DFT results

| Compound | Case | Theory | Remark | Result |
|---|---|---|---|---|
| a Zn vacancy near the interface of amorphous HfO2 on amorphous InGaZn4O7 | 2.2 Å into the amorphous InGaZn4O7 from interface 1 | DFT-HSE06 | one site in one model; the defect moves or rebonds away from this site; includes a wider rearrangement of the stack; a lower state of another sort isn't counted; this method missed its lab check | trap energy ET − EV for the +2/+1 transition, with respect to the a-InGaZn4O7 valence band 1.31 eV; trap energy ET − EV for the +1/-2 transition, with respect to the a-InGaZn4O7 valence band 1.35 eV |
| V_O with added N near the a-Al2O3/a-InGaZn4O7 interface | 6.4 Å into the amorphous InGaZn4O7 from interface 1 | TASK | one site in one model; a metastable level in HSE06; the glass itself may hold the carrier; the passivant doesn't stay bonded at the defect; a nearby site is lower; a lower state of another sort isn't counted; includes a wider rearrangement of the stack; the same calculation in HSE06 missed its lab check | trap energy ET − EV for the +5/+4 transition, with respect to the a-InGaZn4O7 valence band 0.92 eV |